Calculated properties

formula	case	theory	remark	result
aminated monoclinic HfO2(001), with 3.8 bridging NH2 and 3.8 bridging OH per nm²	surface O atom (bonded to 4 Hf; 2.9 Å below the surface's top heavy atom; one of 8 alike)	HSE06 ΔSCF on r2SCAN+rVV10 geometries	its lab check passed, but had no case like this; the surface is metastable, as it has a lower form	O 1s core-electron binding energy (CEBE) relative to vacuum after calibration to a single measured line 535.07 eV; O 1s relative binding energy (substrate line set to zero) 0.37 eV
bare (010) surface of NiSi (space group Pnma, b < a and b < c)	O atom (in C5CrO5; bonded to C; one of 4 alike) of reacted Cr(CO)6 (split into C5CrO5 (on Ni and Si) and CO (on Ni)), adsorbed at a surface density of 0.89 × 10¹⁴ per cm²	PBEsol ΔSCF on r2SCAN+rVV10 geometries	its lab check passed, but had no case like this; the thin slab distorts; the surface is metastable, as it has a lower form; other products may be lower	O 1s core-level binding energy (CLBE, Fermi-level reference, aligned to one measured peak) 532.54 eV
a-Al₂O₃ functionalized with OH at 7.2 groups/nm²	O atom (bonded to H and C; donating an H bond to O) of intact adsorbed HCOOH, adsorbed at a surface density of 0.90 × 10¹⁴ per cm²	r2SCAN ΔSCF on r2SCAN+rVV10 geometries	one small patch, and a learned potential made the glass; the surface is metastable, as it has a lower form; at best metastable, as a reacted form is lower; less sure, as electrons probably drifted into a level that the hole pulls down	O 1s core-electron binding energy (CEBE) from the adsorbate-free substrate's vacuum level on a scale anchored to one measured line 539.62 eV; O 1s relative binding energy (substrate line set to zero) 3.59 eV; final-state (screening) contribution to the O 1s binding energy shift from the substrate line 0.87 eV
bare (101) surface of anatase TiO₂	surface O atom (bonded to 2 Ti; level with the surface's top heavy atom; one of 6 alike)	r2SCAN ΔSCF on r2SCAN+rVV10 geometries	-	O 1s core-electron binding energy (CEBE) relative to vacuum after calibration to a single measured line 535.58 eV; O 1s relative binding energy (substrate line set to zero) 0.00 eV; O 1s core-level shift excluding final-state screening, relative to the same line of the substrate -0.12 eV; final-state (screening) contribution to the O 1s binding energy shift from the substrate line 0.12 eV